First-principles data

According to MACE-MPA-0 (machine-learned potential), a neutral vacant strontium site in strontium titanium tin oxide (Sr$_{2}$TiSnO$_{6}$) [No. 87] (30-atom cell, from the pure elements) has a formation energy of 8.4 eV.

At the PET-OMat-S (machine-learned potential) level, Se substituting for Te in Sc6NiTe2 [P31m] (1 in 6) shows a substitution energy of -0.4 eV.

At the DFT-LDA level, ordered Mg$_{0.5}$Zn$_{0.5}$O [No. 12] shows a lattice constant a of 9.972 Å, a lattice constant b of 7.745 Å and a lattice constant c of 6.434 Å.

At the DFT (PBE) level, tin replacing arsenic (next to 6 Sb) in LaSb$_{2}$As$_{3}$ [No. 38] (under +1.5% of biaxial strain in the (10-10) plane (on the ordered crystal's own axes), 8.33% Sn) shows a lattice constant a of 10.87 Å, a lattice constant b of 4.231 Å, a lattice constant c of 7.174 Å, a mean distance from the doped site to its 6 nearest neighbours of 3.056 Å and a change in volume per atom of 0.915 %.

According to HSE06@PBE, the (010) surface of AgPS3 [C2/m] (13.5 Å film) has a computed band gap of 2.6 eV.

According to DFT (PBEsol), Pb substituting for In in InScGaAlO6 [R3] (1 in 4) has a lattice constant a of 5.152 Å, a lattice constant c of 14.01 Å, a mean distance from the doped site to its 6 nearest neighbours of 2.346 Å and a change in volume per atom of 1.349 %.

At the rVV10 level, the (010) surface of lead tin sulfide (PbSnS$_{2}$) [No. 38] (4.1 Å film) shows an electron affinity of 3.8 eV.

At the DFT (PBE) level, a neutral vacant gallium site (site 2 of 2) in defect chalcopyrite zinc gallium telluride [No. 82] (35-atom cell) shows a mean outward shift of the defect site's first shell of neighbours of -0.491 Å and a largest shift of a host atom of 0.878 Å.

At the optB88-vdW level, the (001) surface of tin germanide (Sn$_{4}$Ge$_{3}$) [No. 12] (6.1 Å film) shows a work function of 4.0 eV.

According to DFT (PBEsol), ordered Zr$_{0.5}$Ti$_{0.5}$N [No. 187] has a computed band gap of 0.0 eV.

At the r2SCAN meta-GGA level, ordered Sc$_{0.5}$In$_{0.5}$N [No. 31] shows a computed widest gap near the Fermi level of 1.872 eV and a computed gap between filled and empty levels of 1.872 eV.

According to HSE06@PBE, a sheet of ZrSnSSe3 [Cm] (1 layer) has an electron affinity of 4.9 eV.